DFT results

At the r2SCAN+rVV10, from the Fermi surface level, AlReB (Cmcm) shows an average plasma frequency ωp of 4.48 eV.